First-principles data

Crystal; Symmetry; System; Method; Remark; Result
germanium-silicon bond oxidation by an aqueous etchant of H2O2 plus HF in the GeH(OH)2-SiH3 cluster used to model SiGe; -; +3 explicit H2O, [preassociated etchant] = 1 M, stepwise oxidation; LC-ωPBE-D3(BJ)/SMD//B3LYP-D4; "this method missed its lab check; B3LYP-D4 and ωB97M-V disagree, so the saddle may be misplaced; ωB97M-V's barriers for Ge and SiGe are far above those from measured etch rates"; "ΔG‡(25 °C, largest rise from reactants or any earlier minimum) 114.1 kJ/mol; lg(k/s⁻¹) per bond from Eyring theory at 25 °C and c(preassociated etchant) = 1 mol/L -7.2"
the aqueous cleavage of the Si-O bond of Si(OH)2F-OSi(OH)3 (a cluster model of SiO2) by F⁻; -; no further explicit waters, etchant at 1 mol/L, associative path; ωB97M-V/C-PCM//B3LYP-D4; "this method missed its lab check; the change with temperature is unreliable; with so few waters the barrier may be far off"; log₁₀(k_TST/s⁻¹) per bond (80 °C, [etchant] = 1 M) 2.8
wurtzite AlN; P63mc; Mg on Al's site next to Sc on Al's site, charge 0, spin 1/2, about Cs symmetry, nucleus: Al with 4 N at 1.87 to 1.91 Å, 1.91 Å from the atom with the most spin, mean of 2 alike; HSE06; the isotropic part lacks core polarization; "aluminum-27 A-tensor principal value closest to zero -23.2 MHz; intermediate-magnitude principal component of A(²⁷Al) -26.2 MHz; largest-magnitude principal value of the ²⁷Al hyperfine tensor -27.2 MHz"
ordered Hf0.5Zr0.5O2; Pc, no. 7; lanthanum substitutional on zirconium neighboring a lanthanum substitutional on zirconium (La_Zr–La_Zr), polar orthorhombic phase, Hf and Zr in alternate (001) planes, charge -1, spin 1/2, about C1 symmetry, nucleus: Zr with 7 O at 2.02 to 2.28 Å, 2.12 Å from the atom with the most spin; HSE06; "this charge is never the stable one; the isotropic part is numerically unsure by about 3 MHz; the isotropic part lacks core polarization"; isotropic hyperfine parameter a for zirconium-91 15.7 MHz
monoclinic HfO2; -; sulfur substitutional on oxygen neighboring an aluminum substitutional on hafnium (S_O–Al_Hf), charge 0, spin 1/2, on the O site with 3 Hf at a mean 2.08 Å, about C1 symmetry, nucleus: S with 1 Al at 2.25 Å, 1 O at 2.28 Å and 3 Hf at 2.56 to 3.02 Å, part of the defect and with the most spin; PBEsol on HSE06 geometries; "this charge is never the stable one; the isotropic part lacks core polarization"; "³³S Fermi contact hyperfine coupling 50.4 MHz; anisotropic ³³S hyperfine parameter b (A∥ = a + 2b) 44.3 MHz"
SiH3Cl* → SiH3* + Cl* step on a CoSi(100) slab with Co/Si termination and 0.6 iPr-dad per nm² already adsorbed; -; 1.56 nm² cell, iPr-dad: 1,4-diisopropyl-1,4-diazabutadiene; harmonic transition-state theory on optB88-vdW//rev-vdW-DF2; the same calculation in rev-vdW-DF2 missed its lab check on clean surfaces' barriers; "log₁₀(k_−1/s⁻¹), reverse step, per site with θ = 1 for each reacting adsorbate, T = 300 °C 7.5; log10 of the reactive sticking coefficient at 300 °C, neglecting site blocking by the layer 0.0"
amorphous gallium zinc oxide with an atomic Ga:Zn ratio of 1:2; -; "Ga atom (bonded to 4 O; 3.67 Å from the defect) at an O vacancy (charge +2; the missing O was bonded to 3 Zn; nearest metals Zn at 1.8 Å, Zn at 1.9 Å, Ga at 3.0 Å, Ga at 3.1 Å and Ga at 3.2 Å)"; HSE06 on r2SCAN geometries; "such values missed their lab check; a learned potential made the glass; includes a lasting rearrangement of the glass; the sign means little, as η is near 1"; gallium-71 quadrupolar coupling C_Q -20.9 MHz
amorphous indium zinc oxide with an atomic In:Zn ratio of 1:1; -; "O atom (bonded to 2 In and 2 Zn; 2.76 Å from the defect) at interstitial H (charge -1; as a hydroxyl; nearest metals Zn at 2.5 Å, Zn at 2.7 Å, In at 2.8 Å, In at 2.8 Å and In at 3.0 Å)"; r²SCAN; "not checked against measurements; a learned potential made the glass; it may ionize in a larger cell; metals trap two of the electrons, and in HSE06 such forms are almost never as stable as charge +1; without the cell's charged background, about 0.2 eV higher per unit of positive charge; with the core hole its sign may differ"; "O 1s binding energy shift in the initial-state approximation, relative to the O mean in the pristine film 0.14 eV; ΔEB(O 1s, initial state) with respect to the same site in the defect-free cell -0.12 eV"
trimethylsilylated α-cristobalite SiO2(101) (2.4 OSiMe3/nm², 2.4 OH/nm²); -; "N atom (in a molecule with no bond to the surface; bonded to C and N; accepting an H bond from O) of intact adsorbed 1,2,4-triazole, 0.61 nm⁻² coverage"; r2SCAN on r2SCAN+rVV10 geometries; one of several forms of this termination; "ground-state Bader charge of N -0.75 e; Bader charge of N with the core hole (hole charge included) -0.76 e; Bader electron gain ΔN of the adsorbate in response to core ionization (overestimates the transferred charge) 0.12"
amorphous gallium zinc oxide with an atomic Ga:Zn ratio of 1:5; -; "O atom (bonded to 1 Ga and 2 Zn; 2.70 Å from the defect) at an O vacancy with one H 2.3 Å away (charge -1; as H on metal; the missing O was bonded to 1 Ga and 3 Zn; the metals nearest to the vacant site are Zn at 1.3 Å, Ga at 1.5 Å, Zn at 2.0 Å, Zn at 2.4 Å and Zn at 3.5 Å)"; r²SCAN; "such values missed their lab check; a learned potential made the glass; metals trap two of the electrons, and in HSE06 such forms are almost never as stable as charge +1"; "¹⁷O quadrupole coupling constant (C_Q) 5.07 MHz; electric field gradient asymmetry parameter 0.65"
reaction Ru(Cp)* → Ru* + (Cp)* on Al-terminated RuAl(100) precovered with 7.4 Al per nm²; -; cell cross-section 1.07 nm^2; harmonic transition-state theory on r2SCAN+rVV10//rev-vdW-DF2; "the same calculation in rev-vdW-DF2 missed its lab check on clean surfaces' barriers; DFT didn't follow the whole path"; "log10 of the forward rate constant in s⁻¹ at 200 °C -12.3; log10 of the forward rate constant in s⁻¹ at 300 °C -7.9; log10 of the forward rate constant in s⁻¹ at 400 °C -4.8; log₁₀(k_−1/s⁻¹), reverse step, per site with θ = 1 for each reacting adsorbate, T = 300 °C 10.0"
wurtzite ZnO; -; gold substitutional on zinc (Au_Zn), total magnetic moment 1 μB for q = 0 and 0 μB for q = -1; r²SCAN; such values missed their lab check; "reorganisation energy λ for q = 0, starting at the q = -1 equilibrium geometry 0.52 eV; Huang-Rhys parameter for charge state 0, from the relaxed geometry of charge state -1 20; effective phonon energy ħΩ in charge state 0, along the 0/-1 configuration coordinate 19 meV; reorganisation energy λ for q = -1, starting at the q = 0 equilibrium geometry 0.63 eV; Huang-Rhys parameter for charge state -1, from the relaxed geometry of charge state 0 26; effective phonon energy ħΩ in charge state -1, along the 0/-1 configuration coordinate 18 meV"
(010) 180° DW in polar Pca21-phase Hf0.500Zr0.500O2; -; phase flip of the tetragonal pattern, polar layers coincident across the wall, Pbca-like local stacking, a single random decoration of 168 lattice sites; HSE06 on r2SCAN+rVV10 geometries; not checked against measurements; domain wall energy -11 mJ/m²
HfN (hafnium nitride); Fm-3m, no. 225; freestanding [100]-oriented nanowire, 0.76 nm in diameter,, 18-atom Hf9N9 repeat unit, axial transport at 300 K; r²SCAN; not checked against measurements; "ballistic Landauer conductance 6.42 G₀; G_ballistic/A 1.09 ×10¹⁵ S/m²; (G_bal/A)/(G_bal/A)_bulk 1.02; conductivity relative to bulk at the same constant relaxation time 0.820"
an interstitial N2 molecule in amorphous In-Zn oxide (In:Zn = 1:5); -; -; DD-PBE0; "a learned potential made the glass; not checked against measurements; a lower hop is often missed; one hop doesn't show how mobile it is"; std. dev. among sites neighboring voids of the lowest single-hop Ea for N2 migration (charge 0) 0.48 eV
a-In–Ga–Zn–O with cation ratio In:Ga:Zn = 10:1:1; -; "In atom (bonded to 5 O and 1 H; to 5 O without the defect; 2.08 Å from the defect) at interstitial H (charge -1; as H on metal; nearest metals Zn at 1.9 Å, Ga at 2.0 Å, In at 2.1 Å, In at 3.1 Å and In at 3.1 Å)"; r²SCAN; "such values missed their lab check, which had only other elements; a learned potential made the glass; usually not the lowest form at this charge; the sign means little, as η is near 1"; "¹¹⁵In NQCC (C_Q) -119 MHz; electric field gradient asymmetry parameter 0.91"
bare hexagonal La2O3(0001); -; ordered monolayer of the carboxylic acid C7H6O2 (R-COOH → RCOO* + H*, R = phenyl, H* on a surface anion), 4.99 molecules per nm², 2 per cell; rev-vdW-DF2; "not checked against measurements; includes a rearrangement of the surface"; "per-molecule reaction energy ΔEr (from the uncoated surface and gaseous reactant, ΔEr < 0 favorable) -2.19 eV; energy change per unit area on reaction of the gas with the uncoated surface (negative if energy is released) -10.9 eV/nm²"
Cr(C6H6O7)(H2O)4⁺ (aq); -; "octahedral, quartet, ligand bound by 1 alcohol O and 1 carboxyl O, protonated at carboxyl O ×2; ligand, in any protonation state: citrate"; B3LYP-D4/C-PCM with 12 explicit outer waters; -; "mean Cr–O bond length (alcohol O of the ligand) 1.901 angstrom; avg. d(Cr–O_carboxyl) 1.964 angstrom; d_avg(Cr–OH₂) 2.026 angstrom; number of solute–outer water hydrogen bonds with the solute as donor 8; number of hydrogen bonds accepted from outer-sphere water molecules 4"
ZnInGaO4 (zinc indium gallium oxide); R3m, no. 160; sodium substitutional on zinc (Na_Zn); DD-RSH-CAM; "the carriers may be the host's own; a charge may not be stable; the host's gap may be too wide; this method missed its lab check"; "ε(0/+) − Ev 1.60 eV; Ec − ε(0/+) 2.89 eV"
aqueous [Hf(C6H4NO2)(OH)(H2O)5]²⁺; -; "dodecahedral, singlet, ligand bound by 1 carboxyl O and 1 ring N; ligand, in any protonation state: picolinate"; B3LYP-D4/C-PCM with no outer waters; -; largest harmonic wavenumber 3834 cm^-1
zinc blende Si0.5Ge0.5; -; platinum substitutional on silicon (Pt_Si), an ordered alloy, charge +1, spin 1/2, about C3v symmetry, nucleus: Ge with 4 Si at 2.40 Å, 6.01 Å from the atom with the most spin, mean of 3 alike; r2SCAN on HSE06 geometries; "sensitive to the k-mesh; the isotropic part lacks core polarization"; "isotropic ⁷³Ge hyperfine constant -8.13 MHz; b(⁷³Ge) (hyperfine tensor with A∥ = a + 2b) -1.77 MHz"
aqueous half-reaction [As(HPO4)(OH)4]⁻ + 2 e⁻ ⇌ [AsO(PO4)(OH)]³⁻ + 2 H2O; -; ligand, in any protonation state: phosphate; ωB97M-V/SMD//B3LYP-D4 with 12 explicit outer waters; the method's mean absolute error on like measurements is 0.19 V; standard reduction potential vs. SHE 0.08 V
C; Fd-3m, no. 227; substitutional scandium impurity (Sc_C), charge 0, spin 1/2, about Cs symmetry, nucleus: C with 4 C at 1.52 to 1.54 Å, 3.63 Å from the atom with the most spin, mean of 2 alike; HSE06; -; "¹³C isotropic hyperfine parameter a_iso 7.15 MHz; dipolar ¹³C hyperfine coupling constant T (A∥ = a_iso + 2T) 1.19 MHz; net spin within the atom's Voronoi cell 0.008 electrons; s-orbital spin population in the atom's PAW sphere 0.001 electrons; integrated p spin density inside the atomic PAW sphere 0.005 electrons"
Si3H8 adsorbed on Ru/Si-terminated CsCl-type RuSi(110) precovered with 2.1 tmm per nm²; -; 0.97 nm² cell, tmm: trimethylenemethane; rev-vdW-DF2; "this method missed its lab check on clean surfaces; an adsorbate has partly split; it may split as it lands"; "binding energy to the surface (negative if bound) -3.60 eV; adsorption energy relative to that on the clean surface (positive = destabilized) 0.26 eV"